First-principles data

r2SCAN on r2SCAN+rVV10 geometries gives a Cl atom (bonded to Mo; one of 2 alike) of intact adsorbed MoO2Cl2 on Ge(100)-(2×1) with one OH and one H coadsorbed on each dimer in a non-alternating arrangement along the row (coverage 0.78 per nm²) a ground-state partial charge on Cl from Bader analysis of -0.53 e and a full span of initial-state Cl 2p3/2 XPS shifts within the set of like atoms (highest − lowest) of 0.16 eV. rev-vdW-DF2 gives the reaction Si3H8* → SiH3SiHSiH3* + H* on Si-terminated IrSi(011) (axes b < a < c) precovered with 2.5 CH2CHCH2 per nm² (1.57 nm² cell) (remark: not checked against measurements; it may split as it lands; the layer rearranges into a higher form than its reference, and a lower one may exist; an adsorbate has partly split) a reaction energy with each species adsorbed separately of -1.44 eV. BEEF-vdW on rescaled rev-vdW-DF2 geometries gives H-doped Pd(111) (one substitutional dopant, site 2.3 Å below the surface) (H sits at the side of the vacancy, whose formation is included) (remark: the same calculation in rev-vdW-DF2 missed its lab check on pure metals) a ΔE_sub for H replacing Pd, gas-phase ½ H₂ and solid Pd references of 0.91 eV and a seg. energy (ref. like site at depth 4.5 Å, negative favors this site) of -0.13 eV. r²SCAN gives a Zn atom (bonded to 4 O; 3.67 Å from the defect) at interstitial H (charge -1; as H on metal; nearest metals Zn at 1.6 Å, Zn at 1.6 Å, Zn at 2.6 Å, Zn at 2.7 Å and Zn at 2.9 Å) in amorphous In-Zn-O with In:Zn = 1:5 (remark: not checked against measurements; a learned potential made the glass; the structure isn't a minimum in HSE06; usually not the lowest form at this charge; includes a lasting rearrangement of the glass; without the cell's charged background, about 0.2 eV higher per unit of positive charge; with the core hole its sign may differ) an initial-state chemical shift of the Zn 1s binding energy from its mean in the defect-free film of 0.08 eV and a Zn 1s binding energy shift in the initial-state approximation, relative to the same atom without the defect of -0.05 eV. ωB97X-D3(BJ) predicts that the gas-phase proton-transfer reaction Ti(CH₃O)I₃ + CH₃OH → Ti(CH₃O)₂I₂ + HI has an entropy of the singlet transition state relative to the separated reactants at 298 K and 1 bar of -155.2 J/(mol K) and a zero-point energy correction to the activation enthalpy from separated reactants (singlet pathway) of -11.0 kJ mol⁻¹. vdW-DF2 predicts that MoCl5 adsorbed on bare Ni(111) (coverage 1.20 per nm², intact) (remark: the same calculation in r2SCAN+rVV10 missed its lab check) has an adsorption energy, defined as E(adsorbate/surface) − E(surface) − E(free adsorbate) of -2.45 eV. r2SCAN on HSE06 geometries predicts that Al on Si's site next to P on Si's site in Si2N2O (space group Cmc21) (charge -1, spin 1/2, about C1 symmetry, nucleus: N with 2 Si at 1.69 to 1.70 Å and 1 P at 1.89 Å, 1.89 Å from the atom with the most spin) (remark: this charge is never the stable one; in a test radical the isotropic part was over 25% off the all-electron value) has an a_iso(¹⁴N) of 98.9 MHz and a ¹⁴N dipolar HFCC A_dip (A∥ = A_iso + 2A_dip) of 10.2 MHz. r2SCAN+rVV10 predicts that a Nb atom (bonded to 5 Cl, and to O of the surface) of intact adsorbed NbCl5 on Ir(111), with a quarter layer of O in fcc hollows (2×2) (coverage 0.98 per nm²) (remark: partly dissociated, with a bond stretched by over 18%; at best metastable, as a reacted form is lower; a bond of the surface opens) has a shortest Nb–Cl bond of 2.27 Å, a largest bonded Nb–Cl distance of 2.70 Å, a Nb(adsorbate)-O(surface) bond distance of 1.80 Å and a vertical offset Δz from the highest non-H atom of the pre-adsorption surface of 2.4 Å. r²SCAN gives GeTe (space group R3m) (polar rhombohedral structure, in shear on (10-11) along [-12-10], other stresses relaxed) a ΔV/V_0 at shear strain γ = 5.7% of 0.3 %. r2SCAN-D4//ωB97X-D3(BJ) predicts that the gas-phase ligand exchange Ti(CH3)CpCl2 + Al(CH3)3 → Ti(CH3)2CpCl + Al(CH3)2Cl (remark: not checked against measurements) has an enthalpy change at 298 K from the separated reactants to the singlet activated complex of step 2 of 2 of 4.1 kJ mol⁻¹. r2SCAN on HSE06 geometries predicts that the O-Ti pair (O_N–Ti_Al) in w-AlN (charge -1, spin 3/2, about C1 symmetry, nucleus: Al with 3 N at 1.90 to 1.95 Å and 1 O at 1.91 Å, 2.85 Å from the atom with the most spin) has a ²⁷Al C_Q of 5.98 MHz and a local spin population from Voronoi analysis of 0.203 electrons. RPBE//rev-vdW-DF2 predicts that the reaction Al(CH3)3Cl* → Al(CH3)3* + Cl* on Ru(0001) (remark: a bond is so stretched that an adsorbate may be little more than its pieces; only an estimate, as no saddle converged; the top lies below the separated reactants or products) has a reaction barrier measured from the adsorbed reactant of 0.27 eV. transition-state theory on RPBE//r2SCAN+rVV10 gives the reaction F* + H* → HF(g) (recombinative desorption) at the two atoms of one dimer (Ge-F and Ge-H) on 2×1-reconstructed Si(001) with all other surface sites terminated by Cl (2.36 nm² cell) (remark: r2SCAN+rVV10 missed its lab check on barriers) a barrier-crossing rate constant at 400 °C expressed as log10(k/s⁻¹) of 1.5, a barrier-crossing rate constant at 600 °C expressed as log10(k/s⁻¹) of 4.2, a barrier-crossing rate constant at 800 °C expressed as log10(k/s⁻¹) of 5.9 and a barrier-crossing rate constant at 1000 °C expressed as log10(k/s⁻¹) of 7.1. r2SCAN+rVV10 gives a parallel bilayer of H-WTe2 on GaS in AbbA BcB stacking (sites lettered from the bottom, anions in capitals, strained to a common lattice) (remark: not checked against measurements) an interlayer distance between facing atomic planes of 3.457 Å, an out-of-plane potential difference (top minus bottom, in vacuum) of -40.7 mV, a rigid-layer shear mode frequency of 12.5 cm^-1, a rigid-layer LBM frequency of 25.2 cm^-1 and an areal density of electrons transferred from the bottom to the top layer of 0.60 ×10¹² cm⁻². RPBE//r2SCAN+rVV10 predicts that the reaction Sc* + PEt3(g) → Sc(PEt3)* at a top Sc atom (originally bonded to 5 F) on fivefold site of ScF₃(100) (1.62 nm² cell) (remark: not checked against measurements; includes a rearrangement of the surface) has a reaction energy of the ligand's uptake of -0.42 eV. PBEsol on HSE06 geometries predicts that the Ga-Te pair (Ga_Si–Te_Si) in c-Si (charge 0, spin 1/2, about C3v symmetry, nucleus: Si with 4 Si at 2.36 Å, 4.48 Å from the atom with the most spin, mean of 3 alike, the lower in isotropic coupling's size of 2 such) (remark: the cell is far too small for this state; sensitive to the k-mesh) has a local spin population from Voronoi analysis of 0.002 electrons.